formula; space group; case; method; remark; relaxation volume for q = -1, E_F at the VBM [Å³]; relaxation volume ΔV_rel of the -1 charge state, Fermi energy at the conduction band edge [Å³]
cubic InP; F-43m, #216; pair made of arsenic incorporated on the phosphorus sublattice and a vacancy on the phosphorus sublattice, at the global minimum of its migration energy profile; DFT-r2SCAN; "a rival form or path lies close; this method missed its lab check"; -20.4; -34.1